With LAK on r2SCAN geometries, we obtain for a Zn atom (neighbours O at 1.88, 1.89 and 1.91 Å; nearest metal Ga at 3.20 Å; 2.55 Å from the defect) at an O vacancy (charge +2; the missing O was bonded to 1 Ga and 3 Zn; nearest metals Zn at 2.3 Å, Zn at 2.4 Å, Zn at 2.6 Å, Ga at 3.0 Å and Zn at 3.4 Å) in amorphous 2:1:3 indium-gallium-zinc oxide (remark: such values missed their lab check; a learned potential made the glass) a QCC C_Q for Zn-67 of 51.4 MHz and an EFG asymmetry parameter η of 0.28.
Calculations on a Zn atom (bonded to 4 O; 2.53 Å from the defect) at interstitial H (charge +1; as a hydroxyl; nearest metals Ga at 2.4 Å, Zn at 2.4 Å, Zn at 2.5 Å, Zn at 2.9 Å and Zn at 3.0 Å) in amorphous Ga-Zn mixed oxide with a molar Ga-to-Zn ratio of 1:2 with LAK on r2SCAN geometries (remark: such values missed their lab check; a learned potential made the glass; includes a lasting rearrangement of the glass) yield a QCC C_Q for Zn-67 of 23.5 MHz.
Calculations on a Zn atom (bonded to 4 O; 2.93 Å from the defect) at an O vacancy holding one H (charge +1; as H on metal; the missing O was bonded to 4 Zn; nearest metals Zn at 1.6 Å, Zn at 2.0 Å, Zn at 2.1 Å, Zn at 2.9 Å and Zn at 3.5 Å) in amorphous Ga-Zn mixed oxide with a molar Ga-to-Zn ratio of 1:5 with HSE06 on r2SCAN geometries (remark: such values missed their lab check; a learned potential made the glass) yield a QCC C_Q for Zn-67 of 23.7 MHz.
Calculations on a Zn atom (bonded to 3 O; to 4 O without the defect; 1.63 Å from the defect) at an O vacancy with one H 2.9 Å away (charge -1; as H on metal; the missing O was bonded to 1 In and 3 Zn; the metals nearest to the vacant site are Zn at 1.5 Å, Zn at 1.6 Å, Zn at 1.9 Å, In at 2.7 Å and In at 2.9 Å) in amorphous In-Zn oxide (In:Zn = 1:2) with HSE06 on r2SCAN geometries (remark: such values missed their lab check; a learned potential made the glass; metals trap two of the electrons, and in HSE06 such forms are almost never as stable as charge +1) yield a QCC C_Q for Zn-67 of 10.3 MHz.
Calculations on a Zn atom (bonded to 4 O; 3.72 Å from the defect) at interstitial H (charge -1; as H on metal; nearest metals Zn at 1.6 Å, Zn at 1.9 Å, In at 2.2 Å, Zn at 3.0 Å and Zn at 3.1 Å) in amorphous In-Zn mixed oxide with a molar In-to-Zn ratio of 1:3 with LAK on r2SCAN geometries (remark: such values missed their lab check; a learned potential made the glass; usually not the lowest form at this charge) yield a QCC C_Q for Zn-67 of 24.7 MHz.
Calculations on a Zn atom (bonded to 4 O at 1.95 to 2.11 Å) in amorphous Ga-Zn mixed oxide with a molar Ga-to-Zn ratio of 1:1 (quenched, defect-free, sample ID 6) with r2SCAN with semicore states (remark: such values missed their lab check; a learned potential made the glass) yield a QCC C_Q for Zn-67 of 36.7 MHz.
With HSE06 on r2SCAN geometries, we obtain for a Zn atom (neighbours O at 1.90, 1.99 and 2.10 Å; H at 1.61 Å; nearest metal Zn at 2.63 Å; 1.61 Å from the defect) at an O vacancy holding one H (charge +1; as H on metal; the missing O was bonded to 1 In and 3 Zn; nearest metals Zn at 2.1 Å, Zn at 2.2 Å, Zn at 2.4 Å, In at 2.4 Å and Zn at 3.1 Å) in amorphous In-Zn mixed oxide with a molar In-to-Zn ratio of 1:5 (remark: such values missed their lab check; a learned potential made the glass; the sign means little, as η is near 1) a QCC C_Q for Zn-67 of -24.1 MHz and an EFG asymmetry parameter η of 0.92.
Calculations on a Zn atom (bonded to 4 O; 2.59 Å from the defect) at interstitial H (charge -1; as H on metal; nearest metals Zn at 1.8 Å, In at 2.0 Å, Zn at 2.6 Å, Ga at 2.8 Å and Ga at 2.9 Å) in amorphous 1:3:2 indium-gallium-zinc oxide with LAK on r2SCAN geometries (remark: such values missed their lab check; a learned potential made the glass; usually not the lowest form at this charge) yield a QCC C_Q for Zn-67 of -28.6 MHz.